## dissociation of adsorbed CF4 into adsorbed CF3 and F on Rh(100)
r2SCAN+rVV10//rev-vdW-DF2 results
remark: not checked against measurements
reaction energy (each species adsorbed separately): -0.64 eV

## substitutional K on the Ir site in amorphous Ir45Ta55, arithmetic mean over sites
RPBE on r2SCAN geometries results
remark: not checked against measurements; a learned potential made the glass; only 2 sites gave a value
substitution energy (against bulk K and bulk Ir): 6.71 eV

## AlN, Li–S defect pair (Li(Al)–S(N)), charge 0, spin 1/2, about Cs symmetry, nucleus: Al with 4 N at 1.87 to 1.90 Å, 1.9 Å from the atom with the most spin, mean of 2 alike
PBEsol on HSE06 geometries results
remark: the isotropic part lacks core polarization
isotropic ²⁷Al hyperfine coupling a: -19.6 MHz
axial ²⁷Al hyperfine coupling b (A∥ = a + 2b): 0.79 MHz

## the aqueous oxidation of the Si-Si bond of SiF3-SiH3 (a cluster model of silicon) by HO2⁻, 3 further explicit waters, etchant at 1 mol/L, multistep oxidation
ωB97M-V/C-PCM//B3LYP-D4 results
remark: this method missed its lab check; in ωB97M-V/SMD it lies below a neighboring minimum, so is no barrier from that side
Gibbs energy of the third transition state relative to the separated reactants (Si-O breaks, 25 °C): -45.1 kJ/mol

## baddeleyite (ZrO2), Te dopant on an O site (Te(O)), charge +1, spin 1/2, on the O site with 3 Zr at a mean 2.09 Å, about C1 symmetry, nucleus: O with 3 Zr at 2.07 to 2.22 Å, 3.03 Å from the atom with the most spin
PBEsol on HSE06 geometries results
remark: this charge is never the stable one
isotropic ¹⁷O hyperfine coupling a: -5.44 MHz
axial ¹⁷O hyperfine coupling b (A∥ = a + 2b): -2.91 MHz
quadrupole coupling eQVzz/h of ¹⁷O: 1.12 MHz
net spin on the atom (in its Voronoi cell): 0.023 electrons

## reaction Ti(CH2)* → Ti* + CH2* on Si/Ti-terminated C54-TiSi2(131) (axes a < b < c)
rev-vdW-DF2 results
remark: this method missed its lab check
activation barrier from the adsorbed reactant: 0.41 eV

## the reaction Al(CH3)* → Al* + CH3* on Al-terminated Al3Ti(110) precovered with 10.7 C per nm², 1.4 nm² cell
rev-vdW-DF2 results
remark: the layer has a lower arrangement that the search missed; the saddle has no imaginary mode on a rigid slab; the surface itself rearranges; may include a further rebuilding of the surface
Al-C distance in the transition state (breaking bond): 2.55 Å
zero-point correction to the forward barrier: -0.03 eV

## HfSi2 (Cmcm), free-standing (010) slab, 3.16 nm thick,, 21-atomic-layer slab, both surfaces Si-terminated, unrelaxed spacing of 2.10 Å to the subsurface Hf layer, T = 300 K, transport along [001]
RPBE on rescaled r2SCAN geometries results
remark: not checked against measurements
ballistic conductance per width: 17.0 G₀/nm
ballistic conductance per cross-sectional area: 0.412 ×10¹⁵ S/m²
ratio to the bulk's ballistic conductance per area: 0.961
ratio to the bulk's conductivity (at the same constant relaxation time): 0.902

## GaP, vacant Ga site (Va(Ga)), total spin moment of 1 μB in the -2 charge state and 0 μB in the -3 charge state
r²SCAN results
remark: this method missed its lab check
transition level above valence band (-2/-3): 0.91 eV
transition level below conduction band (-2/-3): 0.93 eV

## TiN(111), with a full layer of NH in the places of the next N, F atom (bonded to B; accepting an H bond from N; one of 3 alike) of intact adsorbed BF3, coverage 1.08 per nm²
PBEsol ΔSCF on r2SCAN+rVV10 geometries results
remark: not checked against measurements; an idealized termination
core-level F 1s binding-energy shift (relative to F bonded to B in gaseous BF3, after adding the adsorbate-free surface's work function): -6.53 eV

## OH-terminated monoclinic HfO2(001) (7.6 bridging OH nm⁻²), band of the Hf-Cl stretch of Cl bonded to two Hf (one mode per cell) at the reacting site after the step O-H* + HfCl4 → O-HfCl3* + HCl, cell covering 1.1 square nanometres
r2SCAN+rVV10 results
remark: not checked against measurements; the product may have lower forms; less sure, as it couples to atoms that were held
infrared intensity (per cell, field normal to the surface): 3.1 km/mol

## clean Ir(111) surface, Co atom (in C10H9Co2O4; bonded to 3 C and Co, and to 2 Ir of the surface; one of 2 alike) of reacted dicobalt hexacarbonyl tert-butylacetylene (split into C10H9Co2O4 (on Ir), 2 × CO (on Ir) and H (on Ir)), coverage = 0.63/nm2
PBEsol ΔSCF on r2SCAN+rVV10 geometries results
remark: its lab check passed, but had no case like this; its calibration, in a metal, may not carry over; other products may be lower; less sure for a transition metal in a compound
core-level Co 2p3/2 binding energy (from the Fermi level, calibrated to one measured line): 778.73 eV

## α-Al2O3 (R-3c), F–H defect pair (F(O)–H(i)), M_tot = 0 μ_B at q = +2, M_tot = 1 μ_B at q = +1, metastable state at q = +2
DD-r2SCAN results
remark: one charge is never the lowest (negative U); the pair isn't bound at some charges; such values missed their lab check
relaxation energy (charge +2, from the geometry of charge +1): 4.90 eV

## α-cristobalite SiO2(101) with 4.9 single silanols per nm², reaction O-Co(C5H5)* + H2S → O-Co(SH)* + CpH (co-reactant's ligand exchange; following O-H* + CoCp2 → O-Co(C5H5)* + CpH; the grafted Co is bonded to one O and one OH of the surface), 1.63 nm² cell
HSE06-D3(BJ)//r2SCAN+rVV10 results
remark: r2SCAN+rVV10 missed its lab check on barriers; a higher saddle may lie on the way; a spin crossing wasn't calculated; the reference surface isn't in its lowest form
activation barrier (from the adsorbed state): 0.98 eV
reverse barrier (from the adsorbed products): 0.64 eV
overall barrier (largest rise from any state to a later one, desorption included): 0.98 eV

## zinc-blende BP (F-43m), Er on B's site
r²SCAN results
distance from the Er atom to its nearest neighbour, P (charge +1): 2.41 Å
displacement of the Er atom from the lattice site (charge +1): 0.81 Å
distance from the Er atom to its nearest neighbour, P (charge 0): 2.45 Å
displacement of the Er atom from the lattice site (charge 0): 0.81 Å

## beta-Si3N4 (P63/m), O on N's site next to interstitial H, on the N site with 3 Si neighbours at a mean 1.74 Å, net spin 1 μB at charge -1 and 0 μB at charge -2, in a metastable form at charge -1
r²SCAN results
remark: one charge is never the lowest (negative U); it has rearranged away from the named sites; the pair isn't bound at some charges
mass-weighted displacement ΔQ between the charge states (-1/-2): 4.98 amu^½ Å
largest displacement of an atom between the charge states (-1/-2): 0.89 Å

## amorphous Ga-Zn-O with Ga:Zn = 1:1, O atom (of those within 4 Å) whose 1s level changes most at interstitial H (charge -1)
LAK on r2SCAN geometries results
remark: such values missed their lab check; a learned potential made the glass; some sites aren't minima in HSE06; some sites include a lasting rearrangement of the glass; most sites probably have a lower form
size of the quadrupole coupling C_Q of ¹⁷O (mean over 34 sites): 3.69 MHz
size of the quadrupole coupling C_Q of ¹⁷O (lowest of 34 sites): 1.75 MHz
size of the quadrupole coupling C_Q of ¹⁷O (highest of 34 sites): 5.36 MHz
scatter (1σ) of the size of the quadrupole coupling C_Q of ¹⁷O (over 34 sites): 1.01 MHz
size of the quadrupole coupling C_Q of ¹⁷O (mean over the 9 sites where it's bonded to 2 Ga and 1 Zn): 4.52 MHz
size of the quadrupole coupling C_Q of ¹⁷O (mean over the 6 sites where it's bonded to 2 Ga and 2 Zn): 2.89 MHz

## amorphous Si44O66 (SiOₓ, x = 1.5), one Ar atom, at one cell's bottleneck, in a ring of 10 Si and 9 O atoms, centred 2.53 Å from the nearest atom of the undisturbed glass, closest contact Ar to O 2.73 Å, at the transition state
r2SCAN+rVV10 results
remark: the glass is a bond-switching model
Bader charge of Ar: 0.00 e
largest displacement of an atom of the glass: 0.22 Å
strain energy of the glass: 0.16 eV

## one Si atom on free-standing graphene with a four-atom hole (one C and its three neighbours)
HSE06-D3(BJ) on r2SCAN+rVV10 geometries results
remark: r2SCAN+rVV10 missed the one such barrier measured; bonds of the sheet break open; only between two bound sites, not for getting free; leaving the opening costs more; partly strain, at r2SCAN+rVV10's lattice constant
barrier to pass through the sheet from where it lands: 0.74 eV

## InGaZnO4 with an amorphous structure, O atom (bonded to 1 In, 1 Ga and 1 Zn; to 1 In, 2 Ga and 1 Zn without the defect; 2.70 Å from the defect) at interstitial H (charge -1; as H on metal; nearest metals Zn at 1.6 Å, In at 1.9 Å, Zn at 2.5 Å, Ga at 3.5 Å and Ga at 3.5 Å)
HSE06 on r2SCAN geometries results
remark: such values missed their lab check; a learned potential made the glass; usually not the lowest form at this charge; the sign means little, as η is near 1
quadrupole coupling C_Q of ¹⁷O: 4.39 MHz

## Cu (Fm-3m), free-standing (100) slab, 1.07 nm thick,, slab of 6 atomic layers, ordered Cl adlayer (7.8 atoms/nm²) on the top surface, 300 K, transport along [001]
PBEsol on rescaled r2SCAN geometries results
remark: not checked against measurements
ballistic conductance per width (Fermi level shifted by -0.2 eV): 10.6 G₀/nm
ballistic conductance per width (Fermi level shifted by -0.1 eV): 10.0 G₀/nm
ballistic conductance per width (Fermi level shifted by +0.1 eV): 9.87 G₀/nm
ballistic conductance per width (Fermi level shifted by +0.2 eV): 11.8 G₀/nm

## Ge, interstitial Ti (Ti(i)), at the measured lattice, charge +1, spin 3/2, about Td symmetry, nucleus: Ti with 10 Ge at 2.57 to 2.88 Å, part of the defect and with the most spin
r2SCAN on HSE06 geometries results
remark: not checked against measurements
quadrupole coupling eQVzz/h of ⁴⁷Ti: 0.00 MHz

## interstitial H near the interface of HfO2/SiO2 on Si0.75Ge0.25(001) strained to Si, 0.1 Å into the Si0.75Ge0.25 from interface 1, the upper (001) face of Si0.75Ge0.25 against SiO2, bonded to 1 Ge + 1 Si at charge +1, bonded to 1 Si at charge -1
HSE06 results
remark: one site in one model; this method missed its lab check; includes rebonding
vertical level above valence band of Si0.75Ge0.25 (charge +1 to 0): 0.88 eV
relaxation energy after the vertical transition (charge +1 to 0): 0.37 eV
vertical level above valence band of Si0.75Ge0.25 (charge 0 to +1): 0.15 eV
relaxation energy after the vertical transition (charge 0 to +1): 0.35 eV
mass-weighted displacement ΔQ between the charge states (+1/0): 6.3 amu^½ Å

## o-HfO2 (Pca2_1) anion-codoped with N (3.12% of the anion sites) and H (3.12% of the anion sites), σ = 0, Hf32O60N2H2 cell, uniform +P → tetragonal → −P switching
r²SCAN results
remark: the same calculation in r2SCAN+rVV10 missed its lab check; real films switch at far lower fields
intrinsic coercive field from the path's steepest slope (forward): 18.1 MV/cm
intrinsic coercive field from the path's steepest slope (backward): 13.6 MV/cm

## zinc blende Ge0.5Si0.5, Fe dopant on a Si site (Fe(Si)), ordered configuration, -2 charge state, 4 unpaired spins, carrier scattering excluded, defect density 1e20 cm⁻³
PBEsol (partly with r2SCAN force constants) + T-matrix and Boltzmann transport results
remark: the same calculation in r2SCAN missed its lab check on dopants that give free carriers; leaves out scattering by the defect's spin or reorientation; the real, disordered material conducts heat much less well; sensitive to a small gap between the defect's levels
mean phonon-defect scattering rate from the mass change alone (0.5 THz): 0.0018 ns⁻¹
mean phonon-defect scattering rate from the mass change alone (1 THz): 0.032 ns⁻¹
mean phonon-defect scattering rate from the mass change alone (1.5 THz): 0.22 ns⁻¹
mean phonon-defect scattering rate from the mass change alone (2 THz): 1.5 ns⁻¹
mean phonon-defect scattering rate from the mass change alone (3 THz): 8.6 ns⁻¹
mean phonon-defect scattering rate from the mass change alone (4 THz): 5.2 ns⁻¹

## the reaction AlH(CH3)2* → AlH(CH3)* + CH3* on Al-terminated RuAl(100) precovered with 14.9 Al per nm², 1.07 nm² cell
rev-vdW-DF2 results
remark: this method puts whole depositions too far uphill; the layer is metastable
reaction energy (each species adsorbed separately): -0.09 eV

## InF3(01-12), ligand transfer F* + AlCl(CH3)2 → Cl* + AlF(CH3)2, which hands Cl to a top In atom (originally bonded to 6 F; already with 2 Cl in place of as many F), simulation cell with a 1.17 nm² cross-section parallel to the surface
ωB97M-V//r2SCAN+rVV10 results
remark: r2SCAN+rVV10 missed its lab check on barriers; no saddle was found; the ligand ends on another atom
activation barrier (from the adsorbed state): 2.06 eV

## gas-phase reaction Ni(PF3)4 → Ni(PF3)3 + PF3
a collision-limit estimate on ωB97M(2)//PBE0-D3(BJ) results
remark: not checked against measurements
log10 of an upper bound on the high-pressure rate constant in s⁻¹ (200 °C): -0.4
log10 of an upper bound on the high-pressure rate constant in s⁻¹ (300 °C): 3.2
log10 of an upper bound on the high-pressure rate constant in s⁻¹ (400 °C): 5.8

## a-Si2N2O (1.7 NH2 nm⁻², 3.4 OH nm⁻², 3.4 NH nm⁻²), etch step (*NH)2(*O)SiF + HF(g) + H2O(g) → (*NH)2SiF2 + *OH + H2O(g) (HF breaking the Si-O back bond, with H2O as the proton's relay), initial-state bond distances at the Si site: 1.59 Å to F, 1.64 Å to O, 1.69 and 1.71 Å to N, with the 1.64 Å bond breaking, surface cell of 1.18 nm²
r2SCAN+rVV10 results
remark: a proton is already shared or passed in the adsorbed state; one patch of a glass that a learned potential made; one site of one small amorphous model; the surface is metastable, as it has a lower form
zero-point correction to the activation barrier (from the adsorbed state): 0.02 eV
zero-point correction to the co-adsorption energy of both molecules before reaction: 0.16 eV

## V_O in a-Ga-Zn-O (Ga:Zn = 5:1), 20-site average, local environment of the O site: 3 Ga
HSE06 results
remark: a learned potential made the glass; not checked against measurements; the RPA puts such levels lower in energy
transition level below conduction band (+2/0): 0.40 eV

## HfO2:Ca,Nb (6.25 and 12.5 cat%, respectively) in the monoclinic P21/c phase, cell and ions relaxed to zero stress, single Hf26Nb4Ca2O64 SQS cell
r2SCAN+rVV10 results
remark: not checked against measurements
shortest edge of the pseudocubic cell: 5.091 Å
middle edge of the pseudocubic cell: 5.188 Å
longest edge of the pseudocubic cell: 5.251 Å

## amorphous phase of In-Ga-Zn-O with 4:1:1 cation stoichiometry, In atom (bonded to 5 O at 2.03 to 2.47 Å), defect-free, melt-quenched sample 6
r²SCAN results
remark: such values missed their lab check, which had only other elements; a learned potential made the glass
quadrupole coupling C_Q of ¹¹⁵In: -402 MHz
field-gradient asymmetry η: 0.16